Q: What does PBE+D3 give for bcc antimony (remark: doubtful)?
A: The DOS within ~0.4 eV of E_F is 0.626 states/eV per atom.

Task: estimate the DFT (PBEsol) result for Se substituting for As in pyrite-type SiAs2 (Pa-3) (1 in 16).
Answer: lattice parameter a 6.042 Å, avg. dopant–NN distance (4 neighbors) 2.575 Å and per-atom volume change ΔV/V_0 0.531 %

Q: What does PBE+D3(BJ) give for the Se_Te defect in trigonal tellurium (P3_121, no. 152) (1/27 substitution)?
A: The ΔE_sub is -0.01 eV.

Q: What does MACE-MPA-0 (machine-learned potential) give for the Ge_Ga defect in orthorhombic GaLaBaO4 (P2_12_12_1, no. 19) (1/4 substitution)?
A: The ΔE_sub is 0.54 eV.